DFT results

CoPdNi2Te6 (R3), copper on the nickel site (next to 1 Pd and 6 Te), 1 in 6 by PBEsol -> density of states within about 0.4 eV of the Fermi level 0.605 states/eV per atom
SnZrO3 (R-3) by r2SCAN+rVV10 -> calculated band gap 2.36 eV
FeIr7 (I4/mmm), cobalt on the iron site, 1 in 4 by r2SCAN -> density of states within about 0.4 eV of the Fermi level 0.832 states/eV per atom, spin polarisation near the Fermi level 1.37 %, net spin moment of the cell 1.448 μB, largest spin moment on one atom 3.332 μB
In3Se4 (C2/m) by PET-OMat-S (machine-learned potential) (remark: without LO-TO splitting) -> top optical phonon 182 cm⁻¹
Sr2CaMg3 (P4/mmm) by MACE-MPA-0 (machine-learned potential) -> lowest optical phonon at the zone centre (negative if imaginary) 62.88 cm⁻¹
K2CdGeSe4 (I-42m) by PET-MAD-S 1.6 (machine-learned potential) -> energy of formation -0.98 eV per atom
ordered MoS1.5Se0.5 (R3m), iodine on the selenium site (site 1 of 2), 1 in 6 by r2SCAN+D3(BJ) -> lattice constant a 3.211 Å, lattice constant c 75.48 Å, mean distance from the doped site to its 3 nearest neighbours 2.799 Å, change in volume per atom 1.399 %
Ru2PtGa4 (I4/mmm), copper on the platinum site, 1 in 4 by HSE06 -> density of states within about 0.4 eV of the Fermi level 0.260 states/eV per atom
LiRuBi2O6 (P21/c), neutral oxygen-site vacancy (4-fold site), 40-atom cell by r2SCAN (remark: not the ground state) -> net spin moment of the cell 10 μB, largest spin moment on one atom 1.588 μB
CaV2O5 (Pmmn), Fe substituting for Ca, 1 in 4 by PBEsol+SOC (remark: not the ground state; doubtful: the moment doesn't fit the electron count, so bands are partly filled on this k-mesh) -> net spin moment of the cell 11.42 μB, largest spin moment on one atom 3.391 μB, largest orbital moment on one atom, in size 0.136 μB
Bi2Sb2S3Te3 (P2/m) by HSE06+D3 -> mean spacing of the layers 10.27 Å
AuPb3 (I-42m), silicon on the lead site (2-fold site), 4.17% Si by r2SCAN -> density of states within about 0.4 eV of the Fermi level 0.457 states/eV per atom
Co4Cu5 (I4/mmm) by r2SCAN -> volume 11.2 Å³ per atom
Y3PdAg2 (P-3m1), (11-20) surface, 5.0 Å film by HSEsol -> calculated band gap 0.00 eV
Ni3Te2Se4 (C2/m), (110) surface, 3.6 Å film by r2SCAN+rVV10 -> calculated band gap 0.00 eV
ordered Sr0.2Ca0.8O (0 1 0) (C2/m), 5.1 Å film by LDA -> ionization potential 2.89 eV